Formula; Space group; System; Method; Remark; Result
Zr2AgNi3In2; P-4m2; -3% uniaxial strain along [001]; GGA-PBEsol; doubtful; strain energy 2.585 meV/atom
Hg8SeTe7; Pmm2; (001) biaxial strain, ε = -1.2%; Stillinger-Weber (force field); -; "strain energy 1.496 meV/atom; average in-plane stress (tensile positive) -0.609 GPa"
HfPdCu; I4mm; -1.5% biaxial strain in (110), no Poisson relaxation; SevenNet-l3i5 (machine-learned potential); -; "strain energy 8.921 meV/atom; average in-plane stress (tensile positive) -6.292 GPa"
Gd2S3-type yttrium(III) oxide; -; (001) biaxial strain, ε = -0.8%; GGA-PBEsol; -; "strain energy 1.667 meV/atom; average in-plane stress (tensile positive) -2.526 GPa"
Sn5STe4; R-3m; +2% biaxial strain in the (10-10) plane; GAM; -; "strain energy -3.106 meV/atom; average in-plane stress (tensile positive) 0.775 GPa"
C7H5P; Pc; under uniaxial strain of +0.5% in the [010] direction; rVV10; -; "strain energy 0.009 meV/atom; uniaxial stress σ (positive in tension) 0.033 GPa"
A15 Ta3Sn; -; +3% [111] uniaxial strain, lateral dimensions fixed; PET-OMat-S (machine-learned potential); -; "strain energy 10.59 meV/atom; uniaxial stress σ (positive in tension) 5.867 GPa"
In5AsAlP7; R3m; (0001) biaxial strain, ε = -1%; PET-OMat-S (machine-learned potential); -; "strain energy 2.107 meV/atom; average in-plane stress (tensile positive) -1.347 GPa"
Au8In2Bi; P-1; (100) biaxial strain, ε = +1.6%; MACE-MPA-0 (machine-learned potential); doubtful; "strain energy 1.242 meV/atom; average in-plane stress (tensile positive) 0.596 GPa"
BaPbAu2As2; P-3m1; (11-20) biaxial strain, ε = +0.8%; PET-OMAD-S (machine-learned potential); -; "strain energy 0.892 meV/atom; average in-plane stress (tensile positive) 0.737 GPa"
Mg2Zn3O5; Imm2; (001) biaxial strain, ε = -1.5%; r²SCAN; -; "strain energy 1.834 meV/atom; average in-plane stress (tensile positive) -1.694 GPa"
NbSe2Cl2; -; atomically thin sheet, +2% in-plane uniaxial strain perpendicular to the shortest lattice vector; r²SCAN; -; "strain energy 2.331 meV/atom; uniaxial stress as force per unit width (positive for tension) 1.107 N/m"